Simulation summary

r2SCAN meta-GGA run on rhombohedral InGd₃O₆ in R3̄ finished: first-order pressure coefficient of the electronic gap = 31.1 meV/GPa, computed bandgap volume deformation potential α_V = -4.56 eV, computed volume deformation potential of the minimum direct band gap = -5.18 eV, normalized volume derivative of the magnetic moment, (V/M)(dM/dV) = 0.02, bulk modulus B = 147 GPa
r2SCAN meta-GGA run on rhombohedral AlRu₄Zr₃ in R3̄m finished: cell volume per atom = 16.3 Å^3/atom
r2SCAN meta-GGA run on tetragonal Al₄PtNi₃ in P4/mmm finished: bulk modulus K = 183 GPa
r2SCAN meta-GGA run on Ti2Ni2Ga in Immm finished: lightness in the CIE L*a*b* color space = 78, a* = 1, b* value = 0.00, chroma (C*_ab) = 1
r2SCAN meta-GGA run on tetragonal HgKAsO₄ in I4̄ finished: computed E_g (direct) = 2.62 eV, bandgap calculated with spin–orbit coupling (SOC) = 2.26 eV
r2SCAN+U run on Sr2CoNpO6 in P21/c finished: b-axis hole mass m_h,b = 7.0 m₀, effective mass of holes at an angle of 23° to [101] = 8.0 m₀, effective mass of holes at an angle of 12° to [101̄] = 14 m₀
r2SCAN+rVV10 run on Pu2NSCl2 in Pmc21 finished: shortest Pu–N bond length = 2.26 angstrom, shortest Pu–S bond length = 2.69 angstrom, shortest Pu–Cl bond length = 2.70 angstrom
r2SCAN+rVV10 run on monoclinic Sc₃Y₂Sb₂ in C2/m (remark: metallic, and in good metals electrons carry most of the heat) finished: bulk-to-shear modulus ratio = 1.64, longitudinal speed of sound = 5.00 km s⁻¹, v_t = 2.90 km s⁻¹, average sound velocity = 3.22 km s⁻¹, T_D = 324 K, amorphous limit of the lattice thermal conductivity = 0.68 W/(m K)
r2SCAN meta-GGA run on rhombohedral Ba₇GeB₆O₁₈ in R3̄ finished: first-order pressure coefficient of the electronic gap = 74.8 meV/GPa, computed bandgap volume deformation potential α_V = -5.34 eV, computed volume deformation potential of the minimum direct band gap = -5.65 eV, bulk modulus B = 71.4 GPa
r2SCAN+U run on cubic CrIn₂NaF₆ in Fm3̄m finished: shortest Cr–F bond length = 1.92 angstrom, shortest Na–F bond length = 2.28 angstrom, shortest In–F bond length = 2.98 angstrom
r2SCAN meta-GGA run on Ce4Si3S12 in R3c finished: shortest Si–S bond length = 2.11 angstrom, shortest Ce–S bond length = 2.87 angstrom
r2SCAN meta-GGA run on tetragonal Zn₂PtIr in P4/mmm finished: bulk modulus K = 215 GPa
r2SCAN meta-GGA run on tetragonal Ni₉MnTa₂ in P4/mmm finished: shortest Ta–Ni bond length = 2.50 angstrom, shortest Ni–Ni bond length = 2.54 angstrom, shortest Mn–Ni bond length = 2.55 angstrom
r2SCAN meta-GGA run on La2Mg16Sn in R3m finished: cell volume per atom = 24.6 Å^3/atom
r2SCAN meta-GGA run on Hf2Zr2Ti3 in C2/m finished: ΔE_f = 0.09 eV atom⁻¹
r2SCAN meta-GGA run on cubic Ag₂Ca in Fd3̄m finished: volume-normalised absorption cross-section of a small spherical particle in water over 400–700 nm = 61 μm²/μm³, volume-normalised absorption cross-section of a small spherical particle in water over 700–1350 nm = 1.9 μm²/μm³
r2SCAN meta-GGA run on tetragonal In₂RhNi in P4/mmm finished: worst-axis resistivity scaling figure of merit ρ_0 × λ = 12.6 ×10⁻¹⁶ Ω m²
r2SCAN+rVV10 run on Bi4MgS7 in Cm finished: average net Bader charge per Bi atom = 1.37 e, average net Bader charge per Mg atom = 1.70 e, average net Bader charge per S atom = -1.03 e
r2SCAN meta-GGA run on hexagonal HfScB₄ in P6/mmm finished: electronic density of states N(E_F) with SO coupling = 0.21 per eV per atom, atomization energy per atom with SOC = 6.80 eV atom⁻¹
r2SCAN meta-GGA run on SrLaAlS4 in P21/m finished: energy above the convex hull = 28 meV per atom, energy of cohesion = 5.10 eV atom⁻¹, calculated density = 3.66 g cm⁻³
r2SCAN meta-GGA run on orthorhombic GaAu₂Ca in Pnma finished: worst-axis resistivity scaling figure of merit ρ_0 × λ = 44.2 ×10⁻¹⁶ Ω m²
r2SCAN meta-GGA run on trigonal AlGaZnF₆ in P312 finished: ΔE_f = -2.90 eV atom⁻¹
r2SCAN+rVV10 run on BaGdAgSe2S in Cmcm finished: energy above the convex hull = 0.0 meV per atom, energy of cohesion = 4.88 eV atom⁻¹, calculated density = 6.34 g cm⁻³
r2SCAN+rVV10 run on tetragonal CdTlBr₂Cl in P4/mmm finished: average net Bader charge per Tl atom = 0.79 e, average net Bader charge per Cd atom = 1.15 e, average net Bader charge per Br atom = -0.63 e, average net Bader charge per Cl atom = -0.69 e